Q: What does PET-MAD-S 1.6 (machine-learned potential) give for orthorhombic NiVNb₂ [Ama2] (uniaxially strained by +1.6% along [010])?
A: The energy relative to the unstrained cell is 1.865 meV/atom and the uniaxial stress, positive in tension is 2.421 GPa.

Task: estimate the rSCAN result for monoclinic AgRbCsAs [P2₁/m] (remark: doubtful: it includes the strain energy of another functional's geometry).
Answer: formation energy -0.43 eV per atom